First-principles data

| Crystal | Case | Method | Remark | Result |
|---|---|---|---|---|
| HCHO* → CH$_2$* + O* step on the (111) facet of Rh precovered with 1.3 hfac per nm² | 1.57 nm² cell, hfac: hexafluoroacetylacetonate | optB88-vdW//rev-vdW-DF2 | not checked against measurements | energy change of the surface reaction, each species adsorbed on its own -0.13 eV |
| the reaction Zr(CH3O)(MeCp)* → Zr(MeCp)* + CH3O* on Si-terminated ZrSi2(021) (axes c < a < b) | - | rev-vdW-DF2 | this method puts whole depositions too far uphill | energy change of the surface reaction, each species adsorbed on its own -0.30 eV |
| C$_{96}$H$_{54}$ model of a-C:H at 36 at% H | reaction C=C + HBr → C(Br)-CH of one molecule with one C=C bond, at one 1.34 Å bond picked as typical, with the attacked C bonded to 1 H and 2 C, and the double bond's other C to 3 C at angles of 114° and 123° to the bond | r2SCAN on r2SCAN+rVV10 geometries | the same calculation in r2SCAN+rVV10 missed its lab check on reaction energies; the glass is a bond-switching model | reaction energy ΔE referenced to the isolated molecule and the bare glass, negative if favorable 1.71 eV |
| pristine NiO(100) surface | etch step SOCl2(g) → Cl (on 1 Ni) + SOCl (on 2 Ni and 1 O), with the surface's Ni-O parted (SOCl2 breaking its S-Cl bond), cell area 1.38 nm² | r2SCAN+rVV10 | not checked against measurements; no Hubbard U | energy change from the separated reactants to the product -1.55 eV |
| ZnF$_2$(110) with a single ZnF$_2$ unit added | ligand transfer F* + BCl3 → Cl* + BFCl2, which hands Cl to the added Zn atom (originally bonded to 5 F), cell area 1.65 nm² | ωB97M-V//r2SCAN+rVV10 | not checked against measurements; the product has a lower form | reaction energy at infinite separation of both reactants and products -0.69 eV; product desorption energy 0.77 eV |
| RuHCl(CO)$_3$* + H* → RuCl(CO)$_3$* + H$_2$* on RuAl(110) (Al/Ru termination) | - | RPBE//rev-vdW-DF2 | this method puts whole depositions too far uphill | energy change of the surface reaction, each species adsorbed on its own -0.07 eV |
| reaction Ir(MeCp)* → Ir(cyclo[C(CH2)CHCHCHCH])* + H* on Ir(100) | - | r2SCAN+rVV10//rev-vdW-DF2 | this method puts whole depositions too far uphill; an adsorbate's ring lies on the surface, and has nearly left its metal | energy change of the surface reaction, each species adsorbed on its own -0.66 eV |
| the reaction CHCCHCHCHO* → CHCCHCHCO* + H* on Pt(111) | - | rev-vdW-DF2 | not checked against measurements | energy change of the surface reaction, each species adsorbed on its own -0.72 eV |